Relaxed structures from a DFT study of Ta on W's site in free-standing monolayer WSe2 (2H) under 2% biaxial compression

They can include metastable forms and reference structures, such as a clean host or a free molecule. Learned potentials proposed many of the starting structures, and made any amorphous part.

A slab (Se72TaW35, charge -1), relaxed in r2SCAN+rVV10:
108
Lattice="19.3992 0 0 -9.6996 16.8002 0 0 0 19" pbc="T T F"
Se 0.001 1.895 7.793
Se 3.235 1.866 7.814
Se 6.469 1.866 7.811
Se 9.701 1.866 7.811
Se 12.933 1.866 7.812
Se 16.167 1.866 7.815
Se -1.619 4.673 7.81
Se 1.619 4.672 7.81
Se 4.85 4.667 7.811
Se 8.083 4.667 7.811
Se 11.317 4.667 7.811
Se 14.55 4.667 7.811
Se -3.233 7.469 7.81
Se 0 7.468 7.81
Se 3.233 7.468 7.81
Se 6.465 7.467 7.811
Se 9.699 7.467 7.811
Se 12.933 7.467 7.811
Se -4.847 10.266 7.809
Se -1.615 10.266 7.81
Se 1.616 10.266 7.81
Se 4.847 10.265 7.81
Se 8.081 10.267 7.812
Se 11.316 10.267 7.811
Se -6.461 13.061 7.81
Se -3.23 13.064 7.81
Se 0.001 13.065 7.81
Se 3.232 13.065 7.811
Se 6.462 13.062 7.811
Se 9.7 13.067 7.814
Se -8.056 15.852 7.794
Se -4.84 15.864 7.809
Se -1.612 15.864 7.809
Se 1.616 15.865 7.81
Se 4.844 15.865 7.81
Se 8.06 15.852 7.794
Ta 0.002 0 9.5
W -1.62 2.813 9.5
W 1.623 2.812 9.499
W 4.853 2.8 9.499
W 8.085 2.8 9.499
W 11.316 2.8 9.499
W 14.549 2.801 9.5
W -3.234 5.606 9.499
W 0 5.605 9.499
W 3.234 5.605 9.499
W 6.466 5.6 9.499
W 9.7 5.6 9.499
W 12.933 5.601 9.499
W -4.848 8.401 9.499
W -1.616 8.402 9.499
W 1.616 8.401 9.499
W 4.848 8.401 9.499
W 8.082 8.399 9.499
W 11.316 8.4 9.499
W -6.461 11.196 9.499
W -3.231 11.198 9.499
W 0.001 11.199 9.499
W 3.231 11.199 9.5
W 6.46 11.196 9.5
W 9.699 11.199 9.5
W -8.074 13.988 9.5
W -4.844 13.997 9.499
W -1.613 13.998 9.499
W 1.616 13.998 9.5
W 4.845 13.998 9.5
W 8.075 13.988 9.501
W -6.449 16.797 9.499
W -3.225 16.796 9.499
W 0.001 16.798 9.499
W 3.229 16.797 9.5
W 6.453 16.797 9.5
Se 0.001 1.895 11.207
Se 3.235 1.866 11.184
Se 6.468 1.866 11.187
Se 9.7 1.866 11.187
Se 12.933 1.866 11.188
Se 16.167 1.867 11.185
Se -1.619 4.674 11.189
Se 1.619 4.672 11.189
Se 4.85 4.667 11.187
Se 8.083 4.667 11.187
Se 11.316 4.667 11.187
Se 14.55 4.668 11.188
Se -3.233 7.469 11.188
Se 0 7.468 11.188
Se 3.233 7.468 11.189
Se 6.465 7.467 11.187
Se 9.699 7.467 11.187
Se 12.933 7.467 11.187
Se -4.847 10.265 11.189
Se -1.615 10.266 11.188
Se 1.616 10.266 11.188
Se 4.847 10.265 11.189
Se 8.082 10.266 11.188
Se 11.317 10.266 11.187
Se -6.46 13.061 11.189
Se -3.229 13.064 11.188
Se 0.001 13.065 11.189
Se 3.231 13.065 11.189
Se 6.462 13.061 11.19
Se 9.7 13.067 11.186
Se -8.055 15.852 11.206
Se -4.84 15.864 11.189
Se -1.613 15.864 11.189
Se 1.615 15.865 11.189
Se 4.843 15.865 11.19
Se 8.06 15.852 11.207

A slab (Se72TaW35, charge -1), relaxed in HSE06:
108
Lattice="19.3288 0 0 -9.6644 16.7392 0 0 0 19" pbc="T T F"
Se 0.001 1.891 7.797
Se 3.223 1.859 7.82
Se 6.445 1.859 7.816
Se 9.665 1.86 7.815
Se 12.885 1.86 7.814
Se 16.108 1.86 7.818
Se 8.053 4.65 7.816
Se -1.613 4.657 7.814
Se 1.613 4.656 7.815
Se 4.832 4.65 7.817
Se 11.275 4.65 7.815
Se 14.496 4.651 7.815
Se -3.221 7.443 7.814
Se 0 7.442 7.815
Se 3.221 7.441 7.815
Se 6.442 7.44 7.816
Se 9.664 7.44 7.816
Se 12.886 7.441 7.815
Se -4.83 10.229 7.814
Se -1.61 10.23 7.814
Se 1.61 10.229 7.814
Se 4.83 10.228 7.814
Se 8.053 10.229 7.816
Se 11.276 10.229 7.816
Se -6.437 13.014 7.815
Se -3.219 13.018 7.815
Se 0.001 13.018 7.813
Se 3.22 13.018 7.814
Se 6.438 13.014 7.814
Se 9.665 13.019 7.819
Se -8.024 15.793 7.798
Se -4.823 15.807 7.815
Se -1.607 15.807 7.814
Se 1.609 15.808 7.813
Se 4.825 15.808 7.813
Se 8.028 15.793 7.796
Ta 0.001 0 9.5
W 9.665 -0.002 9.499
W 16.092 -0.002 9.499
W -1.617 2.804 9.5
W 1.618 2.803 9.501
W 4.835 2.791 9.501
W 8.055 2.79 9.5
W 11.275 2.79 9.499
W 14.495 2.791 9.499
W -3.223 5.587 9.499
W 0 5.585 9.5
W 3.222 5.586 9.501
W 6.443 5.58 9.501
W 9.664 5.58 9.5
W 12.886 5.581 9.499
W -4.831 8.371 9.499
W -1.61 8.372 9.499
W 1.61 8.371 9.5
W 4.83 8.37 9.5
W 8.053 8.369 9.5
W 11.275 8.369 9.5
W -6.437 11.155 9.5
W -3.219 11.158 9.499
W 0 11.159 9.499
W 3.219 11.158 9.499
W 6.437 11.155 9.5
W 9.664 11.157 9.5
W -8.044 13.936 9.501
W -4.826 13.946 9.5
W -1.607 13.947 9.499
W 1.609 13.948 9.499
W 4.827 13.947 9.499
W 8.045 13.936 9.5
W -6.425 16.737 9.501
W -3.214 16.736 9.5
W 3.216 16.737 9.498
Se 0 1.891 11.204
Se 3.223 1.859 11.182
Se 6.445 1.859 11.185
Se 9.666 1.859 11.184
Se 12.885 1.859 11.183
Se 16.107 1.86 11.18
Se 8.054 4.65 11.185
Se 11.276 4.65 11.184
Se -1.614 4.657 11.185
Se 1.613 4.656 11.186
Se 4.832 4.651 11.185
Se 14.496 4.651 11.183
Se -3.221 7.443 11.185
Se 0 7.442 11.185
Se 3.221 7.442 11.186
Se 6.442 7.44 11.185
Se 9.664 7.44 11.184
Se 12.886 7.44 11.184
Se -4.829 10.228 11.185
Se -1.609 10.23 11.185
Se 1.61 10.23 11.185
Se 4.829 10.228 11.185
Se 8.052 10.229 11.184
Se 11.276 10.229 11.184
Se -6.437 13.013 11.186
Se -3.218 13.017 11.185
Se 0.001 13.018 11.184
Se 3.22 13.018 11.184
Se 6.438 13.014 11.185
Se 9.664 13.019 11.182
Se -8.025 15.793 11.204
Se -4.823 15.807 11.187
Se -1.606 15.807 11.185
Se 1.61 15.807 11.184
Se 4.825 15.808 11.184
Se 8.027 15.794 11.203

A slab (Se72TaW35, charge -2, net moment 1 μB), relaxed in r2SCAN+rVV10:
108
Lattice="19.3992 0 0 -9.6996 16.8002 0 0 0 19" pbc="T T F"
Se 0 1.898 7.8
Se 3.239 1.864 7.812
Se 6.465 1.861 7.802
Se 9.698 1.867 7.812
Se 12.936 1.863 7.802
Se 16.161 1.863 7.809
Se -1.618 4.676 7.809
Se 1.619 4.675 7.81
Se 4.85 4.67 7.81
Se 8.081 4.665 7.813
Se 11.318 4.664 7.813
Se 14.55 4.67 7.81
Se -3.236 7.465 7.799
Se -0.001 7.471 7.811
Se 3.238 7.466 7.801
Se 6.46 7.462 7.805
Se 9.699 7.47 7.821
Se 12.94 7.464 7.807
Se -4.847 10.268 7.808
Se -1.617 10.265 7.811
Se 1.618 10.264 7.812
Se 4.847 10.268 7.809
Se 8.083 10.268 7.81
Se 11.317 10.267 7.811
Se -6.457 13.058 7.804
Se -3.236 13.06 7.804
Se -0.001 13.068 7.819
Se 3.236 13.061 7.805
Se 6.459 13.057 7.803
Se 9.699 13.067 7.815
Se -8.055 15.849 7.795
Se 8.057 15.85 7.794
Se -4.841 15.867 7.81
Se -1.614 15.867 7.809
Se 1.614 15.866 7.809
Se 4.842 15.868 7.808
W 6.476 0.001 9.5
W 12.924 0.001 9.499
W 1.633 2.815 9.5
W 4.858 2.796 9.501
W 8.069 2.794 9.5
W 11.329 2.794 9.5
W 14.546 2.795 9.499
W 17.765 2.815 9.5
W -3.23 5.611 9.5
W 0 5.606 9.5
W 3.231 5.612 9.5
W 6.466 5.601 9.5
W 9.7 5.594 9.5
W 12.933 5.601 9.5
W -4.842 8.395 9.5
W -1.632 8.397 9.5
W 1.63 8.396 9.5
W 4.847 8.394 9.5
W 8.067 8.401 9.5
W 11.331 8.401 9.5
W -6.463 11.199 9.5
W -3.231 11.199 9.5
W 0 11.193 9.5
W 3.231 11.198 9.5
W 6.465 11.198 9.5
W 9.7 11.198 9.5
W -8.064 13.983 9.5
W -4.843 13.992 9.5
W -1.63 14 9.5
W 1.628 14 9.5
W 4.848 13.993 9.5
W 8.064 13.983 9.5
W -6.451 16.797 9.501
W 0 16.798 9.5
W 6.451 16.797 9.499
Ta 9.7 16.796 9.5
Se 0 1.898 11.2
Se 3.239 1.864 11.189
Se 6.465 1.861 11.199
Se 9.699 1.867 11.188
Se 12.937 1.863 11.197
Se 16.161 1.863 11.19
Se -1.618 4.675 11.19
Se 1.619 4.675 11.19
Se 4.849 4.671 11.191
Se 8.081 4.665 11.188
Se 11.319 4.664 11.187
Se 14.55 4.67 11.189
Se -3.236 7.465 11.201
Se -0.001 7.471 11.189
Se 3.238 7.466 11.2
Se 6.46 7.462 11.196
Se 9.699 7.469 11.18
Se 12.94 7.463 11.193
Se -4.847 10.268 11.192
Se -1.617 10.265 11.188
Se 1.618 10.264 11.188
Se 4.847 10.268 11.191
Se 8.083 10.268 11.19
Se 11.317 10.267 11.189
Se -6.457 13.058 11.196
Se -3.235 13.06 11.197
Se -0.001 13.068 11.181
Se 3.237 13.061 11.194
Se 6.458 13.057 11.197
Se 9.699 13.067 11.185
Se -8.056 15.849 11.206
Se 8.056 15.85 11.205
Se -4.841 15.867 11.191
Se -1.613 15.867 11.192
Se 1.614 15.866 11.19
Se 4.842 15.868 11.191

A slab (Se72TaW35, charge +1), relaxed in HSE06:
108
Lattice="19.3288 0 0 -9.6644 16.7392 0 0 0 19" pbc="T T F"
Se 0.001 1.897 7.783
Se 3.23 1.862 7.814
Se 6.445 1.86 7.818
Se 9.666 1.86 7.815
Se 12.883 1.859 7.818
Se 16.098 1.864 7.812
Se 8.056 4.649 7.815
Se 11.273 4.649 7.814
Se -1.614 4.655 7.822
Se 1.615 4.657 7.819
Se 4.837 4.656 7.812
Se 14.493 4.655 7.813
Se -3.222 7.443 7.813
Se 0.001 7.446 7.81
Se 3.222 7.442 7.814
Se 6.441 7.438 7.814
Se 9.665 7.439 7.817
Se 12.888 7.437 7.814
Se -4.829 10.227 7.818
Se -1.607 10.227 7.813
Se 1.607 10.228 7.813
Se 4.83 10.227 7.818
Se 8.053 10.224 7.814
Se 11.275 10.226 7.816
Se -6.424 13.003 7.797
Se -3.218 13.017 7.818
Se 0.001 13.018 7.815
Se 3.218 13.016 7.817
Se 6.425 13.003 7.798
Se 9.666 13.024 7.832
Se -8.024 15.789 7.807
Se -4.819 15.807 7.814
Se -1.604 15.806 7.812
Se 1.604 15.807 7.811
Se 4.822 15.808 7.818
Se 8.024 15.788 7.806
Ta -0.001 0.029 9.499
W 3.244 0.008 9.5
W 9.664 0 9.502
W 16.091 0.013 9.501
W 1.618 2.789 9.5
W 4.832 2.8 9.501
W 8.056 2.789 9.502
W 11.274 2.791 9.502
W 14.495 2.799 9.502
W 17.71 2.783 9.501
W -3.228 5.588 9.502
W 0.001 5.596 9.501
W 3.229 5.585 9.501
W 6.447 5.579 9.502
W 9.664 5.58 9.502
W 12.882 5.578 9.502
W -4.832 8.368 9.502
W -1.61 8.368 9.502
W 1.611 8.37 9.502
W 4.831 8.368 9.502
W 8.049 8.367 9.502
W 11.282 8.367 9.502
W -6.443 11.161 9.502
W -3.213 11.155 9.502
W 0 11.16 9.502
W 3.214 11.154 9.502
W 6.445 11.161 9.502
W 9.663 11.153 9.501
W -8.004 13.919 9.501
W -4.838 13.943 9.501
W -1.607 13.949 9.502
W 4.835 13.94 9.502
W 8.006 13.92 9.501
W 1.609 13.95 9.502
W -3.208 16.732 9.502
W 3.208 16.732 9.502
Se 0.001 1.895 11.217
Se 3.229 1.862 11.187
Se 6.445 1.86 11.185
Se 9.665 1.861 11.189
Se 12.884 1.859 11.186
Se 16.099 1.864 11.19
Se 8.056 4.649 11.189
Se 11.273 4.649 11.19
Se -1.614 4.654 11.181
Se 1.615 4.656 11.183
Se 4.837 4.655 11.191
Se 14.494 4.655 11.191
Se -3.222 7.442 11.19
Se 0.001 7.445 11.193
Se 3.222 7.441 11.19
Se 6.441 7.438 11.19
Se 9.665 7.44 11.187
Se 12.888 7.437 11.19
Se -4.829 10.227 11.186
Se -1.607 10.227 11.191
Se 1.607 10.228 11.191
Se 4.83 10.227 11.186
Se 8.053 10.225 11.189
Se 11.275 10.226 11.188
Se -6.425 13.004 11.206
Se -3.219 13.017 11.186
Se 0.001 13.018 11.19
Se 3.218 13.016 11.187
Se 6.425 13.004 11.205
Se 9.666 13.025 11.17
Se -8.025 15.789 11.193
Se -4.82 15.807 11.188
Se -1.605 15.806 11.192
Se 1.605 15.807 11.193
Se 4.823 15.808 11.185
Se 8.025 15.788 11.195

A slab (Se72TaW35, charge +1), relaxed in rev-vdW-DF2:
108
Lattice="19.4298 0 0 -9.7149 16.8267 0 0 0 19" pbc="T T F"
Se 0 1.902 7.772
Se 3.243 1.871 7.794
Se 6.478 1.87 7.797
Se 9.715 1.871 7.794
Se 12.952 1.87 7.797
Se 16.186 1.872 7.794
Se -1.622 4.682 7.797
Se 1.622 4.683 7.796
Se 4.86 4.68 7.792
Se 8.098 4.674 7.794
Se 11.332 4.674 7.794
Se 14.57 4.679 7.792
Se -3.239 7.483 7.793
Se 0 7.486 7.791
Se 3.239 7.483 7.794
Se 6.475 7.478 7.794
Se 9.715 7.479 7.796
Se 12.955 7.477 7.794
Se -4.855 10.282 7.795
Se -1.617 10.283 7.793
Se 1.616 10.284 7.793
Se 4.855 10.283 7.795
Se 8.096 10.28 7.794
Se 11.334 10.28 7.794
Se -6.464 13.076 7.783
Se -3.236 13.086 7.796
Se 0 13.088 7.794
Se 3.236 13.086 7.795
Se 6.464 13.076 7.784
Se 9.715 13.091 7.804
Se -8.07 15.875 7.78
Se -4.848 15.891 7.793
Se -1.614 15.89 7.792
Se 1.614 15.89 7.792
Se 4.849 15.891 7.795
Se 8.07 15.874 7.78
Ta 0 0.011 9.499
W 3.255 0.004 9.5
W 9.715 0.002 9.502
W 16.177 0.006 9.501
W 1.626 2.811 9.5
W 4.858 2.813 9.501
W 8.097 2.804 9.502
W 11.333 2.805 9.502
W 14.571 2.812 9.502
W 17.803 2.809 9.501
W -3.242 5.616 9.502
W 0 5.622 9.501
W 3.243 5.615 9.501
W 6.479 5.609 9.502
W 9.715 5.61 9.502
W 12.951 5.608 9.502
W -4.857 8.415 9.502
W -1.619 8.415 9.502
W 1.619 8.416 9.502
W 4.857 8.415 9.502
W 8.092 8.411 9.502
W 11.338 8.411 9.502
W -6.476 11.216 9.502
W -3.233 11.215 9.502
W 0 11.22 9.502
W 3.233 11.215 9.502
W 6.477 11.217 9.502
W 9.714 11.215 9.501
W -8.064 14.003 9.501
W -4.859 14.019 9.501
W -1.617 14.022 9.502
W 1.618 14.022 9.502
W 4.858 14.018 9.502
W 8.065 14.003 9.501
W -3.228 16.822 9.502
W 3.228 16.822 9.502
Se 0.001 1.901 11.228
Se 3.243 1.871 11.207
Se 6.477 1.87 11.206
Se 9.715 1.871 11.21
Se 12.952 1.87 11.207
Se 16.187 1.872 11.208
Se -1.622 4.682 11.206
Se 1.622 4.682 11.206
Se 4.86 4.679 11.211
Se 8.097 4.674 11.21
Se 11.332 4.674 11.21
Se 14.571 4.679 11.211
Se -3.239 7.482 11.21
Se 0 7.485 11.213
Se 3.239 7.482 11.21
Se 6.475 7.478 11.21
Se 9.715 7.479 11.208
Se 12.955 7.477 11.21
Se -4.855 10.283 11.209
Se -1.617 10.283 11.211
Se 1.617 10.284 11.211
Se 4.856 10.283 11.209
Se 8.096 10.28 11.209
Se 11.333 10.281 11.209
Se -6.465 13.076 11.219
Se -3.237 13.086 11.208
Se 0 13.088 11.211
Se 3.236 13.086 11.209
Se 6.465 13.077 11.219
Se 9.715 13.092 11.198
Se -8.071 15.875 11.22
Se -4.849 15.891 11.209
Se -1.615 15.89 11.212
Se 1.614 15.89 11.212
Se 4.85 15.891 11.208
Se 8.071 15.875 11.22

A slab (Se72TaW35, net moment 1 μB), relaxed in rev-vdW-DF2:
108
Lattice="19.4298 0 0 -9.7149 16.8267 0 0 0 19" pbc="T T F"
Se -0.001 1.898 7.781
Se 3.239 1.871 7.796
Se 6.48 1.869 7.791
Se 9.714 1.868 7.793
Se 12.952 1.87 7.794
Se 16.195 1.868 7.804
Se -1.623 4.687 7.785
Se 1.622 4.683 7.792
Se 4.857 4.674 7.795
Se 8.096 4.675 7.793
Se 11.335 4.673 7.795
Se 14.572 4.674 7.795
Se -3.238 7.481 7.794
Se 0 7.481 7.795
Se 3.239 7.483 7.791
Se 6.477 7.479 7.793
Se 9.714 7.477 7.793
Se 12.953 7.48 7.793
Se -4.854 10.281 7.792
Se -1.618 10.285 7.792
Se 1.619 10.284 7.793
Se 4.854 10.281 7.791
Se 8.095 10.283 7.796
Se 11.337 10.28 7.792
Se -6.472 13.081 7.797
Se -3.234 13.085 7.791
Se -0.001 13.086 7.792
Se 3.236 13.086 7.794
Se 6.472 13.082 7.795
Se 9.715 13.083 7.794
Se -8.069 15.876 7.772
Se -4.85 15.89 7.794
Se -1.617 15.89 7.793
Se 1.618 15.89 7.795
Se 4.845 15.888 7.787
Se 8.069 15.877 7.78
W 6.483 0 9.499
W 9.715 -0.002 9.5
W 12.951 -0.001 9.501
W -1.621 2.836 9.5
W 1.629 2.821 9.5
W 4.862 2.801 9.499
W 8.096 2.805 9.499
W 11.332 2.802 9.5
W 14.569 2.804 9.501
W -3.238 5.612 9.5
W -0.003 5.61 9.5
W 3.238 5.619 9.499
W 6.477 5.61 9.499
W 9.715 5.608 9.5
W 12.954 5.612 9.5
W -4.856 8.413 9.5
W -1.619 8.419 9.5
W 1.62 8.416 9.499
W 4.857 8.413 9.499
W 8.096 8.412 9.5
W 11.333 8.412 9.5
W -6.472 11.211 9.5
W -3.237 11.217 9.5
W 0.001 11.217 9.5
W 3.238 11.217 9.5
W 6.468 11.212 9.5
W 9.72 11.214 9.5
W -4.847 14.017 9.5
W -1.618 14.021 9.5
W 1.615 14.019 9.5
W 4.852 14.024 9.501
W 8.094 14.007 9.5
W 11.335 14.014 9.5
Ta -9.708 16.82 9.5
W -6.467 16.825 9.499
W 6.451 16.812 9.501
Se -0.001 1.899 11.219
Se 3.239 1.871 11.203
Se 6.479 1.869 11.207
Se 9.713 1.869 11.206
Se 12.951 1.87 11.207
Se 16.195 1.868 11.197
Se -1.622 4.688 11.215
Se 1.623 4.683 11.207
Se 4.857 4.674 11.203
Se 8.095 4.675 11.205
Se 11.334 4.674 11.205
Se 14.571 4.675 11.206
Se -3.238 7.481 11.206
Se 0 7.481 11.204
Se 3.239 7.483 11.208
Se 6.477 7.478 11.206
Se 9.714 7.477 11.206
Se 12.953 7.48 11.207
Se -4.854 10.281 11.207
Se -1.618 10.285 11.207
Se 1.619 10.283 11.207
Se 4.854 10.28 11.209
Se 8.095 10.282 11.204
Se 11.337 10.28 11.207
Se -6.472 13.082 11.203
Se -3.234 13.085 11.209
Se -0.001 13.086 11.208
Se 3.236 13.086 11.207
Se 6.472 13.081 11.206
Se 9.715 13.083 11.207
Se -8.068 15.876 11.228
Se -4.85 15.89 11.205
Se -1.617 15.891 11.207
Se 1.617 15.89 11.206
Se 4.844 15.888 11.215
Se 8.069 15.877 11.222

A slab (Se72TaW35, charge -1), relaxed in rev-vdW-DF2:
108
Lattice="19.4298 0 0 -9.7149 16.8267 0 0 0 19" pbc="T T F"
Se 0.001 1.898 7.776
Se 3.239 1.869 7.797
Se 6.478 1.869 7.794
Se 9.716 1.869 7.794
Se 12.953 1.869 7.795
Se 16.192 1.869 7.798
Se -1.622 4.681 7.793
Se 1.621 4.68 7.793
Se 4.857 4.675 7.794
Se 8.096 4.675 7.794
Se 11.334 4.674 7.794
Se 14.572 4.675 7.794
Se -3.238 7.481 7.793
Se 0 7.481 7.793
Se 3.237 7.481 7.793
Se 6.475 7.479 7.794
Se 9.714 7.479 7.794
Se 12.953 7.48 7.794
Se -4.855 10.282 7.792
Se -1.618 10.283 7.793
Se 1.618 10.283 7.793
Se 4.854 10.282 7.793
Se 8.094 10.283 7.795
Se 11.334 10.283 7.795
Se -6.471 13.082 7.793
Se -3.235 13.085 7.793
Se 0.001 13.086 7.793
Se 3.237 13.086 7.794
Se 6.472 13.083 7.794
Se 9.715 13.088 7.797
Se -8.069 15.877 7.777
Se -4.848 15.889 7.792
Se -1.615 15.89 7.792
Se 1.618 15.89 7.793
Se 4.851 15.891 7.794
Se 8.072 15.878 7.778
Ta 0.002 0 9.5
W 9.716 -0.002 9.499
W -1.623 2.818 9.5
W 1.626 2.817 9.499
W 4.86 2.805 9.499
W 8.097 2.805 9.499
W 11.334 2.804 9.499
W 14.571 2.806 9.5
W -3.239 5.615 9.499
W 0 5.614 9.499
W 3.239 5.615 9.499
W 6.476 5.61 9.499
W 9.715 5.61 9.499
W 12.953 5.61 9.499
W -4.856 8.415 9.499
W -1.619 8.415 9.499
W 1.618 8.415 9.499
W 4.855 8.414 9.499
W 8.095 8.413 9.499
W 11.334 8.413 9.499
W -6.471 11.214 9.499
W -3.236 11.216 9.499
W 0 11.217 9.499
W 3.236 11.217 9.5
W 6.47 11.214 9.5
W 9.714 11.217 9.5
W -8.087 14.01 9.5
W -4.852 14.019 9.499
W -1.616 14.02 9.499
W 1.618 14.021 9.5
W 4.853 14.02 9.5
W 8.088 14.011 9.501
W -6.459 16.824 9.499
W -3.231 16.823 9.499
W 3.233 16.824 9.5
W 6.463 16.824 9.5
Se 0.001 1.899 11.223
Se 3.24 1.869 11.201
Se 6.478 1.869 11.204
Se 9.715 1.869 11.204
Se 12.953 1.87 11.205
Se 16.192 1.87 11.202
Se -1.622 4.681 11.206
Se 1.621 4.68 11.205
Se 4.857 4.675 11.204
Se 8.095 4.675 11.204
Se 11.334 4.675 11.204
Se 14.572 4.676 11.204
Se -3.239 7.482 11.205
Se 0 7.481 11.205
Se 3.237 7.48 11.205
Se 6.475 7.479 11.204
Se 9.714 7.479 11.204
Se 12.953 7.48 11.204
Se -4.855 10.282 11.206
Se -1.618 10.283 11.205
Se 1.618 10.283 11.205
Se 4.854 10.282 11.206
Se 8.094 10.283 11.204
Se 11.334 10.283 11.204
Se -6.471 13.082 11.205
Se -3.235 13.085 11.205
Se 0.001 13.086 11.205
Se 3.236 13.086 11.206
Se 6.472 13.082 11.206
Se 9.715 13.088 11.203
Se -8.068 15.877 11.223
Se -4.848 15.89 11.206
Se -1.616 15.89 11.205
Se 1.617 15.89 11.206
Se 4.851 15.891 11.207
Se 8.072 15.878 11.224
